Simulation summary

[DFT-PBEsol] La2RhAuC (space group P4/mmm): electronic DOS in a window of about ±0.2 eV centered on the Fermi energy = 0.481 states/eV per atom, G_H = 40.63 GPa, VRH-averaged elastic modulus E = 107.9 GPa, stiffness matrix element C11 = 172.0 GPa, stiffness matrix element C12 = 49.91 GPa, stiffness matrix element C13 = 50.68 GPa